isolated Pt adatom on W(100)
functional: r2SCAN+rVV10
remark: this method missed its lab check on barriers; the slab's magnetism may be an artefact
hopping diffusion barrier in the second easiest direction: 0.888 eV
barrier for exchange with a surface atom: 1.379 eV

single W adatom on clean AlN(10-10)
functional: r2SCAN+rVV10
remark: this method missed its lab check on barriers; assumes that the spin changes freely along the path
hopping diffusion barrier in the second easiest direction: 2.046 eV

a single H adatom on bare RuO2(110)
functional: r2SCAN+rVV10
remark: this method missed its lab check on barriers; the slab's magnetism may be an artefact
hopping diffusion barrier in the second easiest direction: 2.307 eV